r2SCAN+rVV10 predicts that orthorhombic Pbcn Hf₀.₅Zr₀.₅O₂ (clamped to the polar phase's (111) plane at +3% biaxial strain, in its own lowest orientation, one quasi-random Hf16Zr16O64 cell) has a mean Hf charge state from Bader partitioning, positive for electron loss of 2.74 e, a mean Zr charge state from Bader partitioning, positive for electron loss of 2.70 e and a mean O charge state from Bader partitioning, positive for electron loss of -1.36 e.

r2SCAN+rVV10 gives antipolar orthorhombic (Pbca) HfO2 with uncompensated vacancies on 1.56% of the O sites (clamped to the polar phase's (111) plane at +2% biaxial strain, in its own lowest orientation, Hf32O63 cell) a mean Hf charge state from Bader partitioning, positive for electron loss of 2.70 e and a mean O charge state from Bader partitioning, positive for electron loss of -1.37 e.